Computed values

With transition-state theory on r2SCAN+rVV10, we obtain for the reaction HfCl4 → HfCl3* + Cl* at a full inhibitor layer of butanal (bound by butanal → C4H7O* + ½ H2; 5.6 per nm²), less one molecule per cell, on pristine TiN(100) (1.78 nm² periodic slab, gas held at 10 Pa) (remark: not checked against measurements; from a constrained structure, not a true saddle; other bonds change too; the product can fall back, so it assumes a further step that takes 1 s; with estimated vibrations) a log10 of the net rate per site in s⁻¹ at 150 °C, ignoring competing reactions of 4.2, a log10 of the net rate per site in s⁻¹ at 250 °C, ignoring competing reactions of 3.9 and a log10 of the net rate per site in s⁻¹ at 350 °C, ignoring competing reactions of 1.7.

With transition-state theory on rev-vdW-DF2//r2SCAN+rVV10, we obtain for the reaction Hf(NMe2)4 → C8H23HfN4* + H* (by C-H scission; Hf(NMe2)4 = tetrakis(dimethylamido)hafnium) at a full inhibitor layer of butanal (bound by butanal → C4H7O* + ½ H2; 4.0 per nm²), less one molecule per cell, on bare tungsten(110) (1.48 nm² periodic slab, gas held at 10 Pa) (remark: not checked against measurements; assumes that the H is carried off; with estimated vibrations) a log10 of the net rate per site in s⁻¹ at 150 °C, ignoring competing reactions of -3.1, a log10 of the net rate per site in s⁻¹ at 250 °C, ignoring competing reactions of -3.8 and a log10 of the net rate per site in s⁻¹ at 350 °C, ignoring competing reactions of -4.2.

With transition-state theory on optB88-vdW//r2SCAN+rVV10, we obtain for the reaction O-H* + Ru(dmpd)2 → O-Ru(dmpd)* + Hdmpd (Ru(dmpd)2 = bis(2,4-dimethylpentadienyl)ruthenium) at a full inhibitor layer of (dimethylamino)trimethylsilane (bound by SiMe3(NMe2) + H* → SiC3H9* + C2H7N; 2.8 per nm²) on amorphous SiO<sub>2</sub> surface with an OH density of 4.1 nm⁻² (1.45 nm² periodic slab, gas held at 10 Pa) (remark: not checked against measurements; from a constrained structure, not a true saddle; one patch of a glass that a learned potential made; the final products' energy is unknown; the slab has a lower form; with estimated vibrations) a log10 of the net rate per site in s⁻¹ at 150 °C, ignoring competing reactions of -30.9, a log10 of the net rate per site in s⁻¹ at 250 °C, ignoring competing reactions of -25.3 and a log10 of the net rate per site in s⁻¹ at 350 °C, ignoring competing reactions of -21.5.

Calculations on the reaction N-H* + HfCl4 → N-HfCl3* + HCl at a full inhibitor layer of methanesulfonic acid (bound by MeSO3H + NH2* → CH3SO3* + NH3; 3.4 per nm²) on amorphous Si<sub>3</sub>N<sub>4</sub> film surface with NH<sub>2</sub> and NH site densities of 4.3 and 4.3 nm⁻², respectively (1.16 nm² periodic slab, gas held at 10 Pa) with transition-state theory on ωB97M-V//r2SCAN+rVV10 (remark: not checked against measurements; its edge-sharing tetrahedra may be unusually reactive; one patch of a glass that a learned potential made; the slab has a lower form; with estimated vibrations) yield a log10 of the net rate per site in s⁻¹ at 150 °C, ignoring competing reactions of -13.0, a log10 of the net rate per site in s⁻¹ at 250 °C, ignoring competing reactions of -8.0 and a log10 of the net rate per site in s⁻¹ at 350 °C, ignoring competing reactions of -5.2.